Computed values

PET-OMat-S (machine-learned potential) gives Y4GaPS2 (P2/m, monoclinic) an energy of formation of -1.58 eV/atom.
r2SCAN predicts that ordered Ga0.25Al0.75Sb (Pmm2, orthorhombic) has an energy of formation of -0.26 eV/atom.
PBEsol+D3(BJ) gives Rb2NaAlH6 (Fm-3m, cubic) (remark: doubtful: it includes the strain energy of another functional's geometry) an energy of formation of -0.34 eV/atom.
HSE06+D3(BJ) predicts that Hf3Se4Te2 (C2/m) has an energy of formation of -1.34 eV/atom.
HSE06 gives TiHf2Ge6 (C222, orthorhombic) an energy of formation of -0.43 eV/atom.
PBEsol predicts that Ti2RhAl3 (P3m1, trigonal) has an energy of formation of -0.32 eV/atom.
PBEsol predicts that MgCd2S2Se (Imm2, orthorhombic) has an energy of formation of -0.84 eV/atom.
mBEEF predicts that YCuIn5 (P4/mmm, tetragonal) has an energy of formation of -0.33 eV/atom.
PET-MAD-S 1.6 (machine-learned potential) predicts that CuAg (P4/nmm, tetragonal) has an energy of formation of 0.08 eV/atom.
rSCAN gives In2NP (P3m1, trigonal) an energy of formation of -0.06 eV/atom.
PBEsol gives K2CaCl4 (C2/m, monoclinic) an energy of formation of -2.20 eV/atom.
PET-OMat-S (machine-learned potential) gives W2MoSnC4 (P3m1, trigonal) an energy of formation of 0.53 eV/atom.
PBEsol predicts that TiPtNiZn (I-4m2, tetragonal) has an energy of formation of -0.65 eV/atom.
r2SCAN+SOC gives Ga5AlSb6 (P31m) (remark: doubtful: it includes the strain energy of another functional's geometry) an energy of formation of -0.23 eV/atom.
PBEsol gives In3AlAs3Sb (Pmm2, orthorhombic) an energy of formation of -0.20 eV/atom.
HSE06 gives LaZnIn2 (P4/mmm, tetragonal) (remark: doubtful: it includes the strain energy of another functional's geometry) an energy of formation of -0.46 eV/atom.